First-principles data

Na2CaV4O12 (P4/nbm) was studied in r²SCAN, where its rms displacement at 298 K (O, c) equals 0.110 Å and its rms displacement at 298 K (O, perpendicular to c) equals 0.110 Å.

Within r²SCAN, CaO5Sr4 (I4/m) is found to have a rms displacement at 298 K (Sr, c) of 0.074 Å, a rms displacement at 298 K (Sr, perpendicular to c) of 0.076 Å, a rms displacement at 298 K (Ca, c) of 0.092 Å, a rms displacement at 298 K (Ca, perpendicular to c) of 0.078 Å, a rms displacement at 298 K (O, c) of 0.091 Å and a rms displacement at 298 K (O, perpendicular to c) of 0.087 Å.

Within r²SCAN+rVV10, orthorhombic SiP (Cmc21) is found to have a rms displacement at 298 K (Si, a) of 0.085 Å, a rms displacement at 298 K (Si, b) of 0.085 Å, a rms displacement at 298 K (Si, c) of 0.111 Å, a rms displacement at 298 K (P, a) of 0.087 Å, a rms displacement at 298 K (P, b) of 0.094 Å and a rms displacement at 298 K (P, c) of 0.109 Å.

Within r²SCAN, CuGaHg2S4 (I-4) is found to have a rms displacement at 298 K (Cu, c) of 0.130 Å, a rms displacement at 298 K (Cu, perpendicular to c) of 0.131 Å, a rms displacement at 298 K (Hg, c) of 0.169 Å, a rms displacement at 298 K (Hg, perpendicular to c) of 0.147 Å, a rms displacement at 298 K (Ga, c) of 0.100 Å and a rms displacement at 298 K (Ga, perpendicular to c) of 0.098 Å.

Within r²SCAN+rVV10, PSbSr2Zn (Cmc21) is found to have a rms displacement at 298 K (Sb, a) of 0.090 Å, a rms displacement at 298 K (Sb, b) of 0.099 Å, a rms displacement at 298 K (Sb, c) of 0.102 Å, a rms displacement at 298 K (P, a) of 0.088 Å, a rms displacement at 298 K (P, b) of 0.104 Å and a rms displacement at 298 K (P, c) of 0.096 Å.

Within r²SCAN, Ag2CdS2Se2Si (Fmm2) is found to have a rms displacement at 298 K (Si, a) of 0.106 Å, a rms displacement at 298 K (Si, b) of 0.102 Å, a rms displacement at 298 K (Si, c) of 0.111 Å, a rms displacement at 298 K (Se, a) of 0.165 Å, a rms displacement at 298 K (Se, b) of 0.109 Å and a rms displacement at 298 K (Se, c) of 0.132 Å.

Within r²SCAN, Gd2O6W (P212121) is found to have a rms displacement at 298 K (Gd, a) of 0.071 Å, a rms displacement at 298 K (Gd, b) of 0.070 Å, a rms displacement at 298 K (Gd, c) of 0.070 Å, a rms displacement at 298 K (W, a) of 0.061 Å, a rms displacement at 298 K (W, b) of 0.062 Å and a rms displacement at 298 K (W, c) of 0.062 Å.

Within r²SCAN, B3Ru2 (P63/mmc) is found to have a rms displacement at 298 K (Ru, c) of 0.039 Å, a rms displacement at 298 K (Ru, perpendicular to c) of 0.046 Å, a rms displacement at 298 K (B, c) of 0.060 Å and a rms displacement at 298 K (B, perpendicular to c) of 0.063 Å.

Within r²SCAN, Y4GeO8 (Pnma) is found to have a rms displacement at 298 K (O, a) of 0.094 Å, a rms displacement at 298 K (O, b) of 0.082 Å and a rms displacement at 298 K (O, c) of 0.082 Å.

CoGeY (Pnma) was studied in r²SCAN, where its rms displacement at 298 K (Ge, a) equals 0.072 Å, its rms displacement at 298 K (Ge, b) equals 0.066 Å and its rms displacement at 298 K (Ge, c) equals 0.080 Å.

Sr5Si2N6 (C2/c) was studied in r²SCAN, where its rms displacement at 298 K (Sr, a) equals 0.100 Å, its rms displacement at 298 K (Sr, b) equals 0.094 Å, its rms displacement at 298 K (Sr, c) equals 0.094 Å, its rms displacement at 298 K (Si, a) equals 0.068 Å, its rms displacement at 298 K (Si, b) equals 0.074 Å and its rms displacement at 298 K (Si, c) equals 0.065 Å.

SrCaMgAs2 (Cmc21) was studied in r²SCAN+rVV10, where its rms displacement at 298 K (Mg, a) equals 0.090 Å, its rms displacement at 298 K (Mg, b) equals 0.098 Å, its rms displacement at 298 K (Mg, c) equals 0.112 Å, its rms displacement at 298 K (As, a) equals 0.083 Å, its rms displacement at 298 K (As, b) equals 0.091 Å and its rms displacement at 298 K (As, c) equals 0.110 Å.

CuAu-type copper indium telluride was studied in r²SCAN+rVV10, where its rms displacement at 298 K (Cu, c) equals 0.143 Å, its rms displacement at 298 K (Cu, perpendicular to c) equals 0.135 Å, its rms displacement at 298 K (In, c) equals 0.117 Å, its rms displacement at 298 K (In, perpendicular to c) equals 0.120 Å, its rms displacement at 298 K (Te, c) equals 0.108 Å and its rms displacement at 298 K (Te, perpendicular to c) equals 0.113 Å.

F7SmSn (P21/c) was studied in r²SCAN, where its rms displacement at 298 K (F, a) equals 0.124 Å, its rms displacement at 298 K (F, b) equals 0.129 Å and its rms displacement at 298 K (F, c) equals 0.124 Å.

Within r²SCAN, LaPS (Pnma) is found to have a rms displacement at 298 K (La, a) of 0.087 Å, a rms displacement at 298 K (La, b) of 0.067 Å, a rms displacement at 298 K (La, c) of 0.071 Å, a rms displacement at 298 K (P, a) of 0.088 Å, a rms displacement at 298 K (P, b) of 0.090 Å and a rms displacement at 298 K (P, c) of 0.097 Å.

MgMnIn4Se8 (R3m) was studied in r²SCAN+rVV10, where its rms displacement at 298 K (Mg, c) equals 0.119 Å, its rms displacement at 298 K (Mg, perpendicular to c) equals 0.123 Å, its rms displacement at 298 K (Mn, c) equals 0.111 Å, its rms displacement at 298 K (Mn, perpendicular to c) equals 0.147 Å, its rms displacement at 298 K (In, c) equals 0.129 Å and its rms displacement at 298 K (In, perpendicular to c) equals 0.124 Å.

AsCaNaO4 (Pnma) was studied in r²SCAN, where its rms displacement at 298 K (Na, a) equals 0.130 Å, its rms displacement at 298 K (Na, b) equals 0.113 Å, its rms displacement at 298 K (Na, c) equals 0.106 Å, its rms displacement at 298 K (Ca, a) equals 0.081 Å, its rms displacement at 298 K (Ca, b) equals 0.084 Å and its rms displacement at 298 K (Ca, c) equals 0.089 Å.

Gd3AlVS7 (P63) was studied in r²SCAN, where its rms displacement at 298 K (Gd, c) equals 0.089 Å, its rms displacement at 298 K (Gd, perpendicular to c) equals 0.089 Å, its rms displacement at 298 K (Al, c) equals 0.076 Å, its rms displacement at 298 K (Al, perpendicular to c) equals 0.092 Å, its rms displacement at 298 K (V, c) equals 0.079 Å and its rms displacement at 298 K (V, perpendicular to c) equals 0.079 Å.

Within r²SCAN, Bi2SiO5 (Cmc21) is found to have a rms displacement at 298 K (O, a) of 0.102 Å, a rms displacement at 298 K (O, b) of 0.102 Å and a rms displacement at 298 K (O, c) of 0.096 Å.

Al2GeH2O6 (C2/c) was studied in r²SCAN, where its rms displacement at 298 K (Al, a) equals 0.065 Å, its rms displacement at 298 K (Al, b) equals 0.061 Å, its rms displacement at 298 K (Al, c) equals 0.063 Å, its rms displacement at 298 K (Ge, a) equals 0.055 Å, its rms displacement at 298 K (Ge, b) equals 0.056 Å and its rms displacement at 298 K (Ge, c) equals 0.056 Å.

F6NaRb2V (R-3m) was studied in r²SCAN+U, where its rms displacement at 298 K (Rb, c) equals 0.120 Å, its rms displacement at 298 K (Rb, perpendicular to c) equals 0.119 Å, its rms displacement at 298 K (Na, c) equals 0.102 Å, its rms displacement at 298 K (Na, perpendicular to c) equals 0.102 Å, its rms displacement at 298 K (V, c) equals 0.083 Å and its rms displacement at 298 K (V, perpendicular to c) equals 0.083 Å.

Within r²SCAN, Cl4K3NO3Zn (Pnma) is found to have a rms displacement at 298 K (N, a) of 0.141 Å, a rms displacement at 298 K (N, b) of 0.160 Å, a rms displacement at 298 K (N, c) of 0.145 Å, a rms displacement at 298 K (Cl, a) of 0.202 Å, a rms displacement at 298 K (Cl, b) of 0.188 Å and a rms displacement at 298 K (Cl, c) of 0.177 Å.

Within r²SCAN, CuIn4MnS8 (R3m) is found to have a rms displacement at 298 K (S, c) of 0.097 Å and a rms displacement at 298 K (S, perpendicular to c) of 0.099 Å.

iron orthotitanate (C2/c) was studied in r²SCAN+U, where its rms displacement at 298 K (O, a) equals 0.080 Å, its rms displacement at 298 K (O, b) equals 0.078 Å and its rms displacement at 298 K (O, c) equals 0.080 Å.